First-principles data

[DFT (PBE)] cubic Cs3Sb (Fm-3m), -1.2% [110] uniaxial strain: me* = 0.19 mₑ
[DFT (PBEsol)] Ba2ZrPbO6 (I4/m), +1.6% biaxial strain parallel to (001): me* = 0.37 mₑ
[PBEsol+U] AgCrO2 (P2/m): me* = 0.83 mₑ
[DFT (PBEsol)] α-Si3N4 (P31c), -1% [11-20] uniaxial strain: me* = 0.69 mₑ; vs expt.: Si3N4 (amorphous): electron mass 0.5 m_e (film, approximate value)
[DFT-LDA] PbCdSSe (P63mc): me* = 0.27 mₑ
[mBJ] Mg3CdZn2O6 (Cm): me* = 0.42 mₑ
[DFT (PBE)] ordered Ta1.5Nb0.5O5 (Pmm2), uniaxial ε_[001] = +4.5%, ε⊥ = 0: me* = 0.69 mₑ
[r2SCAN meta-GGA] PbCd5S2Se4 (Cm): me* = 0.22 mₑ
[DFT (PBEsol)] Ga2AlN3 (P3m1), +0.75% biaxial strain parallel to (0001): me* = 0.22 mₑ
[GLLB-SC] PbGePAs (R3m): me* = 0.35 mₑ
[rev-vdW-DF2] h-BN (P63/mmc), -1% [1-100] uniaxial strain: me* = 0.52 mₑ
[DFT (PBE)] LuNbO4 (P-4m2) (remark: doubtful): me* = 0.63 mₑ